First-principles data

We ran r2SCAN on the (001) surface of PtSrSi₄O₁₀ (space group #130) and found that its E_vac − E_VBM is 4.01 eV.
When Cu₂₁Pt₈Mg₁₄Ba₂ (space group #160) is calculated with r2SCAN, the bulk modulus is 76 GPa.